Simulation summary

Task: estimate the r2SCAN result for Pd4CrCu11 in Ama2 (two widely spaced dopants).
Answer: d_min(Cr–Cr) 4.537 angstrom